DFT results

At the r2SCAN molecular dynamics level, a knocked-on silicon atom in trisilicon tetranitride (β-Si3N4 structure, bonded to 4 N, 182-atom cell at 0 K, kicked along [-0.11 -0.13 0.24 1], 23° from pointing at a bonded neighbour, on a line that passes 0.7 Å from the N atom 1.6 Å ahead) (remark: not checked against measurements) shows a total formation energy of the relaxed defects left by a recoil of 56.3 eV of 10.37 eV and a total formation energy of the relaxed defects left by a recoil of 61.6 eV of 10.20 eV.
According to HSE06 on r2SCAN geometries, a recoiling O atom in Al2O3 (corundum structure, bonded to 4 Al, 190-atom cell at 0 K, kicked along [1 -0.64 -0.36 -0.5], 54° from pointing at a bonded neighbour, on a line that passes 0.7 Å from the O atom 2.6 Å ahead, one trajectory after a recoil of 32.6 eV) (remark: not checked against measurements) has an E_stored (relaxed defect configuration) of 11.23 eV.